Computed values

Compound & System & Theory & Remark & A$_{iso}$(⁷⁵As) [MHz] & ⁷⁵As dipolar hyperfine coupling A$_{dip}$ (A∥ = A$_{iso}$ + 2A_dip) [MHz] \\
\hline
gallium arsenide (GaAs) & Cl dopant on an As site, charge +1, spin 1/2, about C3v symmetry, nucleus: As with 4 Ga at 2.44 to 2.45 Å, 10.19 Å from the atom with the most spin, mean of 3 alike & r2SCAN on HSE06 geometries & this charge is never the stable one; the isotropic part lacks core polarization; in a test radical the isotropic part was over 25% off the all-electron value & 14.9 & 0.32 \\